First-principles data

adsorbate-free Al(111), surface Al atom (bonded to 6 Al, and to F of the adsorbate; 0.4 Å above the adsorbate-free surface's top heavy atom; one of 2 alike) beside reacted MoF6 (split into F4Mo (on Al) and 2 × F (on Al)), coverage 0.91 per nm²
functional: PBEsol ΔSCF on r²SCAN+rVV10 geometries
remark: its lab check passed, but had no case like this; other products may be lower
Al 2p3/2 BE (vs. EF, one-point calibration to experiment): 73.27 eV
Al 2p3/2 binding energy shift relative to the substrate peak: 0.62 eV

amorphous Al2O3 with 7.2 F atoms/nm², surface Al atom (bonded to F and 4 O, and to As of the adsorbate; 1.8 Å below the adsorbate-free surface's top heavy atom) beside intact adsorbed AsH3, coverage 0.90 per nm²
functional: r²SCAN ΔSCF on r²SCAN+rVV10 geometries
remark: its lab check passed, but had no case like this; one small patch, and a learned potential made the glass; the surface is metastable, as it has a lower form; its calibration, in a metal, may not carry over
Al 2p3/2 core ionization energy (relative to the vacuum level of the surface with no adsorbate, calibrated using one experimental peak): 81.73 eV

clean AlN(10-10), surface Al atom (bonded to 3 N, and to N of the adsorbate; 0.1 Å above the adsorbate-free surface's top heavy atom; one of 2 alike) beside intact adsorbed Hf(NMe2)4, coverage 0.59 per nm²
functional: PBEsol ΔSCF on r²SCAN+rVV10 geometries
remark: its lab check passed, but had no case like this; partly dissociated, with a bond stretched by over 18%; its calibration, in a metal, may not carry over
Al 2p3/2 core ionization energy (relative to the vacuum level of the surface with no adsorbate, calibrated using one experimental peak): 77.35 eV